DFT results

Mg2MnCl6 (C2/m)
functional: HISS
maximum site-projected spin moment: 4.638 μB

Mn2LaBaS5 (P4/mmm, #123)
functional: HSE12
remark: not the ground state
maximum site-projected spin moment: 4.261 μB

NpNa4O5 (I4/m, #87)
functional: GGA-PBEsol
maximum site-projected spin moment: 0.921 μB

Au3Mn, (0001) film, approximately 9 Å thick, with Pt on the outermost Au sites
functional: r²SCAN
maximum site-projected spin moment: 4.476 μB

CuSr2F6 (Cmce, #64), neutral V_Sr center, 36-atom supercell
functional: MS0
maximum site-projected spin moment: 0.482 μB

(010) Tl2Ag2USe4 surface (C2/m, #12), film thickness 4.2 Å
functional: r²SCAN
maximum site-projected spin moment: 2.047 μB

Ni4SrO8 (R-3m, #166)
functional: vdW-DF2
maximum site-projected spin moment: 1.159 μB

(110) V2In2O7 surface (C2/m, #12), film thickness 5.1 Å
functional: r²SCAN
maximum site-projected spin moment: 0.163 μB